Formula & Space group & Functional & Result \\
\hline
Co2Si-type SnPd2 & - & r2SCAN & ħω_p 5.0 eV; rms Fermi velocity 0.66 ×10⁶ m/s; logarithmic average phonon frequency ω_log 8.5 meV; coupling-weighted RMS phonon energy 11 meV; Eliashberg function moment 2∫ω α²F(ω) dω 48 meV²; phonon energy at which the cumulative electron-phonon coupling λ(ω) reaches half its total 8.9 meV \\
CrB-type YGe & Cmcm & r2SCAN & ħω_p 3.9 eV; rms Fermi velocity 0.54 ×10⁶ m/s; logarithmic average phonon frequency ω_log 16 meV; coupling-weighted RMS phonon energy 18 meV; Eliashberg function moment 2∫ω α²F(ω) dω 100 meV²; phonon energy at which the cumulative electron-phonon coupling λ(ω) reaches half its total 17 meV \\
orthorhombic Cu3Si & Cmmm & r2SCAN & ħω_p 7.9 eV; rms Fermi velocity 1.01 ×10⁶ m/s; total density of states at E_F (spin up + spin down) 0.27 per eV per atom; total e–ph coupling constant 0.35; transport EPC parameter 0.38; λ_tr-weighted median phonon energy 19 meV \\
Ni2ZrSb & P63/mmc & r2SCAN & ħω_p 3.2 eV; rms Fermi velocity 0.28 ×10⁶ m/s; total density of states at E_F (spin up + spin down) 0.77 per eV per atom; total e–ph coupling constant 0.52; transport EPC parameter 0.57; λ_tr-weighted median phonon energy 15 meV \\